Simulation summary

When MnP-type AsFe (Pnma, No. 62) is calculated with DFT-PBEsol, the magnetic moment per atom is 0.0 Bohr magnetons per atom.